DFT results

compound & space group & case & functional & remark & result \\
\hline
MgSiN2(11-20) slab & R3m, #160 & film 9.2 angstroms in thickness & PBE+D3 & - & ionization energy 4.7 eV \\
Ge2AsP & Cm, #8 & sheet, 1 monolayer & revPBE+D3(BJ) & - & ionization energy 5.2 eV \\
CaF2 & Fm-3m & S substituting for F, 1 in 16 & optB88-vdW & - & substitutional energy 7.5 eV \\
Cd2SSe & R3m & neutral Cd vacancy (next to 3 S and 1 Se), 28-atom cell & GGA-PBEsol & doubtful & total spin moment ms of the cell 0.468 μB; maximum spin magnetic moment on a single atom 0.036 μB \\